DFT results

revPBE+D3(BJ) predicts that Ga at the Ge position (GaGe) in GeO4Si [Pnc2] (1 in 4) has a total magnetic moment per cell of 0.970 μB and a largest local spin magnetic moment μ_spin of 0.163 μB.
PBEsol gives a (110) film of LiAlF4 (about 9 Å thick) an ionization potential of 9.65 eV.